First-principles data

Calculations on a thin film exposing the (0001) face of trilithium bismuthide (ca. 8 Å thick) with PBE yield an E_vac − E_VBM of 3.08 eV.

With PBE+D4, we obtain for a sheet of In2Te3 (R-3m) (1 layer) a near-Fermi-level density of states (DOS, window half-width ≈ 0.2 eV) of 0.397 states/eV per atom.

With PBE, we obtain for NaSbSe₂ (#166) a calculated largest energy gap near the Fermi level of 0.646 eV and a calculated occupied-unoccupied gap of 0.646 eV. Experiment gives NaSbSe2 (Fm-3m) a band gap of 1.3 eV (298 K, approximate).

With PBEsol, we obtain for the (001) surface of MnTe2 (Pa-3) (12.6 Å film) a ⟨dNN⟩ of 2.567 Å, a film thickness t from the outermost nuclear positions of 11.54 Å and a minimum distance between any two atoms of 2.540 Å.

With PBEsol, we obtain for a neutral He interstitial defect (Heᵢ) in Pb₄SnSe₂Te₃ (#8) (30-atom host supercell, chemical potentials taken from the elemental phases) a formation energy of 0.80 eV.

With rSCAN, we obtain for Na₂GeS₃ (#36) (remark: doubtful: it includes the strain energy of another functional's geometry) a formation energy per atom of -0.99 eV per atom.

With EAM (force field), we obtain for the (100) surface plane of Cu₄Al₃ (#12) (12.7 Å thick) a surface energy γ of 1.46 J m⁻².

With PET-MAD-S 1.6 (machine-learned potential), we obtain for InAl₃N₄ (#156) a V/N of 11.6 Å^3/atom.

With PBE+rVV10L, we obtain for RbYCdAs₂ (#36) a direction-averaged hole mass mh (harmonic mean) of 0.433 mₑ.

Calculations on the (11-20) surface of MgCdSe2 (P3m1) (4.3 Å film) with AM05 (remark: doubtful: it includes the strain energy of another functional's geometry) yield a surface energy γ of 0.32 J m⁻².

With r2SCAN, we obtain for Pb substituting for Sb (site 2 of 2) in GeSb2Te4 (R3m) (1 in 8) (remark: doubtful: it includes the strain energy of another functional's geometry) an energy of substitution of -0.62 eV.

With r2SCAN, we obtain for a neutral O interstitial in Hf2GeSiO8 (I-4m2) (48-atom cell) a calculated largest energy gap near the Fermi level of 4.814 eV and a calculated occupied-unoccupied gap of 4.814 eV.